Simulation summary

Q: What does r2SCAN give for hexagonal W2Rh3Ir3 (space group P-6m2)?
A: The bare Drude plasma energy is 4.41 eV, the minimum unscreened plasma energy over polarizations is 4.20 eV, the solar absorptance α_s (opaque) is 38 %, the T_lum (film thickness 10 nm) is 9 %, the width of the hyperbolic region is 0.00 eV and the mean imaginary part of the interband dielectric function from 800 to 2500 nm is 39.

Task: estimate the r2SCAN result for Ru2GaGe (space group P4/mmm).
Answer: bare Drude plasma energy 6.89 eV, minimum unscreened plasma energy over polarizations 6.83 eV, lowest volume plasmon energy E_p 20.89 eV, solar absorptance α_s (opaque) 41 %, T_lum (film thickness 10 nm) 29 % and width of the hyperbolic region 0.00 eV

Q: What does r2SCAN give for tetragonal SnP?
A: The bare Drude plasma energy is 7.39 eV, the minimum unscreened plasma energy over polarizations is 2.86 eV, the lowest volume plasmon energy E_p is 1.72 eV, the onset of interband transitions is 1.50 eV, the optical transparency window width ΔE above the plasmon is 0.00 eV and the solar absorptance α_s (opaque) is 39 %.

Task: estimate the r2SCAN result for tetragonal Ca2InGe2 (space group P4/mbm).
Answer: bare Drude plasma energy 3.76 eV, minimum unscreened plasma energy over polarizations 3.07 eV, lowest volume plasmon energy E_p 12.69 eV, plasmonic figure of merit −ε′/ε″ at 633 nm 0.04, solar absorptance α_s (opaque) 47 % and T_lum (film thickness 10 nm) 26 %

Q: What does r2SCAN give for monoclinic ScTa2C2 (space group C2/c)?
A: The bare Drude plasma energy is 3.25 eV, the minimum unscreened plasma energy over polarizations is 2.65 eV, the lowest volume plasmon energy E_p is 21.20 eV, the plasmonic figure of merit −ε′/ε″ at 633 nm is 0.02, the solar absorptance α_s (opaque) is 46 % and the T_lum (film thickness 10 nm) is 32 %.

Task: estimate the r2SCAN result for cubic EuFe4P12 (space group Im-3).
Answer: bare Drude plasma energy 1.37 eV, lowest volume plasmon energy E_p 20.28 eV, solar absorptance α_s (opaque) 58 %, T_lum (film thickness 10 nm) 30 % and mean imaginary part of the interband dielectric function from 800 to 2500 nm 8.9

Task: estimate the r2SCAN result for tetragonal YAl6 (space group P4/nbm).
Answer: bare Drude plasma energy 4.70 eV, minimum unscreened plasma energy over polarizations 2.99 eV, lowest volume plasmon energy E_p 14.60 eV, plasmonic figure of merit −ε′/ε″ at 633 nm 0.03, solar absorptance α_s (opaque) 31 % and T_lum (film thickness 10 nm) 11 %

Task: estimate the r2SCAN result for hexagonal MgRh6Ge3P (space group P-6m2).
Answer: bare Drude plasma energy 3.38 eV, minimum unscreened plasma energy over polarizations 3.10 eV, lowest volume plasmon energy E_p 19.53 eV, solar absorptance α_s (opaque) 47 %, T_lum (film thickness 10 nm) 25 % and width of the hyperbolic region 0.00 eV